Simulation summary

Within r²SCAN, largely disordered CaIr deposited on a-HfSiO4 (remark: a learned potential made the glass; this method failed its lab check) is found to have an effective work function of the metal on the dielectric of 3.712 eV.

Co(0001) on TaN(001) (rock salt structure) was studied in r2SCAN+rVV10, where its film–substrate separation equals 2.20 Å.